Simulation summary

- Cs4H4S2TeSe in Cm: HLE17 (remark: doubtful) electron effective mass m* 0.95 m₀
- InMgRbCl₆ in P312: PET-OMAD-S (machine-learned potential) ΔHf -1.63 eV atom⁻¹
- AlGaCaS₄ in P4/nbm: hybrid DFT (HSE06) ΔHf -1.40 eV atom⁻¹
- lanthanum disilicide in P6₃mc: WC density of states within about 0.2 eV of the Fermi energy 0.563 states/eV per atom